[r2SCAN+rVV10] cluster of 2 Fe atoms on pristine, unpassivated wurtzite ZnO(10-10), lowest-energy 2D structure, lying flat: closest Fe···Fe contact within the cluster = 2.84 Å, nearest-neighbor distance to a surface O atom = 1.99 Å, cluster charge by Bader (QTAIM) partitioning = 1.39 e, ms of the cluster (Hirshfeld, net) = 6.7 μB, adhesion energy relative to the free cluster frozen in its supported geometry (positive = bound) = 4.49 eV